First-principles data

| compound | space group | method | K0 [GPa] |
|---|---|---|---|
| Sn2Ge5Si5 | No. 156 | MACE-MPA-0 (machine-learned potential) | 70 |
| MoCo2 | Fd-3m | PET-OMat-S (machine-learned potential) | 200 |
| Mg6SSe5 | No. 156 | PET-MAD-S 1.6 (machine-learned potential) | 49 |
| Al3PAs2 | Cmc21 | PET-OMat-S (machine-learned potential) | 71 |
| LaPb3 | No. 221 | PET-OMAD-S (machine-learned potential) | 45 |
| Mn3Ag2Cu | No. 156 | PET-OMat-S (machine-learned potential) | 84 |
| InGaAlAs3 | No. 156 | PET-OMat-S (machine-learned potential) | 57 |
| PtZn2 | No. 225 | PBEsol | 123 |